K2CuCl3 in Pnma by r2SCAN => bulk modulus K 23 GPa
PtCuSbS₂ in Cmc2₁ by r2SCAN+rVV10 => magnetic moment per atom 0.0 Bohr magnetons per atom
Ti₄HfN₄ in C2/m, (201) facet by r2SCAN => surface energy per unit area 1.8 J m-2
CdAlAsSe in R3m, Cu on Cd's site by the study of a defect (r2SCAN+rVV10, against HSE06's band edges, with one trapped carrier's self-interaction removed) => defect formation energy at mid-gap under the most favorable growth conditions 0.58 eV
CsDyZnSe3 in Cmcm by HSE06 (remark: 4f levels left out) => calculated band gap 3.0 eV
Zn₅SeS₄ in I-4 by r2SCAN => formation energy per atom -1.0 eV per atom
VZnBiO₅ in P2₁/c by r2SCAN+U => mass density 6.02 g/cc, decomposition energy (negative if stable) 11 meV per atom
SnCu₂BaS₄ in Ama2 by r2SCAN+rVV10 => atomic volume 23 Å³ per atom